First-principles data

bare Mo(110) vs. methylated a-SiO2 as a SiOCH model (2.8 nm⁻² Si-CH3, 1.4 nm⁻² OH), initial uptake of MoCl5 after the inhibitor 3-hexyne (100 Pa; a full layer wherever it stays), precursor at 10 Pa by transition-state theory on r²SCAN+rVV10 (no better than guessing on published processes) (remark: this method missed its lab check on sticking probabilities; first steps on ideal surfaces, not a film's selectivity; one patch of a glass that a learned potential made; the limits are for a further step that takes 1 s or no time; the slab may have a lower form; this approach missed its lab check on selectivity; uptake on Mo(110) is rough) → lower limit of log10 of the uptake-rate ratio Mo(110)/SiOCH at 400 °C 1.3, lower limit of log10 of the uptake-rate ratio Mo(110)/SiOCH at 550 °C -1.4, upper limit of log10(R_Mo(110)/R_SiOCH) for uptake at 400 °C 3.7, upper limit of log10(R_Mo(110)/R_SiOCH) for uptake at 550 °C 3.8